First-principles data

With hybrid DFT (HSE06), we obtain for a neutral Si-on-Mn antisite in YMnSi (space group Pnma) (24-atom cell, from the pure elements) (remark: doubtful: it includes the strain energy of another functional's geometry) a defect formation energy of 0.5 eV.